Compound & Space group & System & Functional & Remark & Result \\
\hline
cubic ZrZn & Pm$\bar{3}$m & - & r2SCAN, from the Fermi surface & - & average plasma frequency 1.87 eV \\
rhombohedral Pd$_{4}$Al$_{3}$Ge & R3 & - & r²SCAN & - & modulus of elasticity in shear 69.4 GPa; elastic modulus 182 GPa \\
monoclinic ZnBe$_{2}$Te$_{3}$(22$\bar{1}$) & Cc & - & r2SCAN+rVV10 & - & surface energy σ 0.68 J/m^2 \\
orthorhombic Ba$_{2}$Ta$_{2}$O$_{7}$ & Cmcm & temperature: 1600 & PET-MAD & - & thermal expansion anisotropy (α$_{max}$ − α$_{min}$ along the cell axes) from 300 K to 1600 K in MD with a universal potential 27.5 10⁻⁶/K \\
Fe2Be & I4/mcm & (111) surface & r²SCAN & - & surface energy σ 2.69 J/m^2 \\
HfTiC2 & R-3m & - & derived from VASP (r2SCAN) and from the RPA on formation and cohesion (on r2SCAN's orbitals) & - & absolute deviation of the functional's formation energy E$_{f}$ from the RPA value 0.042 eV/atom \\
cubic Zr$_{6}$PdZn & Pm$\bar{3}$ & - & r²SCAN & the magnetic order is undecided & net magnetic moment μ 0.09 μ_B/atom \\
Rb3BAs2 & C2/c & (22-1) surface & r²SCAN & - & surface energy σ 0.23 J/m^2 \\
trigonal ScCo$_{3}$Al$_{2}$ & P$\bar{3}$m1 & - & r²SCAN & - & volume per atom 12.6 Å3/atom \\
orthorhombic Ta$_{6}$Si$_{5}$ & Ibam & - & r²SCAN & - & density ρ 11.97 g/cm^3; energy relative to the most stable decomposition products 91 meV atom⁻¹; cohesion energy 6.98 eV/atom; total density of states (TDOS) at E$_{F}$ 0.44 per eV per atom \\
epsilon-triiron carbide(11$\bar{2}$1) & - & - & r²SCAN & - & surface energy σ 2.20 J/m^2 \\
Y3Ni6Al2 & Im-3m & - & PBEsol+DMFT at 600 K with a fixed double counting, paramagnetic & - & band gap of the paramagnetic state from DMFT 0.0 eV; correlation-induced mass enhancement calculated with DMFT 1.14; Sommerfeld coefficient γ per formula unit from DMFT 17.0 mJ/(mol K²); maximum root-mean-square z component of the instantaneous local moment in DMFT 1.00 Bohr magnetons; maximum persistent local moment μ$_{loc}$ (one Cartesian component, paramagnetic DMFT) 0.04 Bohr magnetons \\